Simulation summary

Task: estimate the r²SCAN on HSE06 geometries result for interstitial Co in alpha-Al2O3 (space group R-3c) (charge 0, spin 1/2, about C1 symmetry, nucleus: Co with 4 O at 1.91 to 2.24 Å and 1 Al at 2.07 Å, part of the defect and with the most spin) (remark: not checked against measurements; this charge is never the stable one).
Answer: quadrupole coupling eQVzz/h of ⁵⁹Co -117 MHz